Formula	Symmetry	Case	Method	Surface energy [J/m2]
La₃BiS₆ (lanthanum bismuth sulfide)	R3̄, no. 148	(112̄3) slab	r2SCAN+rVV10	0.7